* 4H-silicon carbide [P6_3mc], vacancy–phosphorus complex (V_Si–P_C), Si on h and C on k, m = 0 μB at charge -1, m = 1 μB at charge -2, q = -2 in a metastable configuration: DD-r2SCAN (remark: the same atoms are lower as another defect; a lower electronic state was found; such barriers missed their lab check, and real ones can be far lower) ΔEb for electron capture, q = -1 (classical, from potential energy curves along the configuration coordinate) 0.04 eV, electron capture barrier from Marcus theory (initial charge state -1) 0.05 eV, Marcus barrier for valence-band hole capture by the -2 charge state 2.10 eV
* baddeleyite-type hafnia, hydrogen–scandium complex (H_i–Sc_Hf), M_tot = 1 μ_B at q = +1, M_tot = 0 μ_B at q = 0: HISS (remark: the host also self-traps holes; from an extrapolated curve; such barriers missed their lab check, and real ones can be far lower) classical activation energy for hole capture at charge 0, from the CC diagram 0.05 eV, Marcus barrier for valence-band hole capture by the 0 charge state 0.05 eV
* diamond cubic silicon, selenium–selenium complex (Se_Si–Se_Si), M_tot = 1 μ_B at q = +1, M_tot = 0 μ_B at q = 0: HSE (remark: depends on the cell's size; from an extrapolated curve; such barriers missed their lab check, and real ones can be far lower) ΔEb for electron capture, q = +1 (classical, from potential energy curves along the configuration coordinate) 0.38 eV
* quartz (silicon dioxide) [P3_221], nitrogen dopant on an oxygen site (N_O), M_tot = 1 μ_B at q = 0, M_tot = 0 μ_B at q = -1: DD-r2SCAN (remark: such barriers missed their lab check, and real ones can be far lower) ΔEb for electron capture, q = 0 (classical, from potential energy curves along the configuration coordinate) 2.22 eV, electron capture barrier from Marcus theory (initial charge state 0) 2.23 eV
* baddeleyite (zirconium dioxide), chromium dopant on a zirconium site (Cr_Zr), M_tot = 3 μ_B at q = -1, M_tot = 4 μ_B at q = -2: r²SCAN (remark: one vibration describes it poorly; the host also self-traps holes; from an extrapolated curve; such barriers missed their lab check, and real ones can be far lower) classical activation energy for hole capture at charge -2, from the CC diagram 1.70 eV
* wurtzite gallium(III) nitride [P6_3mc], antimony dopant on a gallium site (Sb_Ga), M_tot = 1 μ_B at q = +1, M_tot = 0 μ_B at q = 0: HSE (remark: one vibration describes it poorly; from an extrapolated curve; such barriers missed their lab check, and real ones can be far lower) classical activation energy for hole capture at charge 0, from the CC diagram 0.72 eV
* β-Si3N4 [P63/m], interstitial Au, net spin 0 μB at charge +1 and 1 μB at charge 0: HISS (remark: such barriers missed their lab check, and real ones can be far lower) ΔEb for electron capture, q = +1 (classical, from potential energy curves along the configuration coordinate) 0.67 eV, electron capture barrier from Marcus theory (initial charge state +1) 0.69 eV, Marcus barrier for valence-band hole capture by the 0 charge state 2.14 eV
* beta-gallium(III) oxide, manganese dopant on a gallium site (Mn_Ga), at the Ga site with 6 O neighbors (average distance 2.00 Å), spin moment 3 μB in the +1 charge state and 4 μB in the 0 charge state: HSE (remark: from an extrapolated curve; such barriers missed their lab check, and real ones can be far lower) ΔEb for electron capture, q = +1 (classical, from potential energy curves along the configuration coordinate) 0.12 eV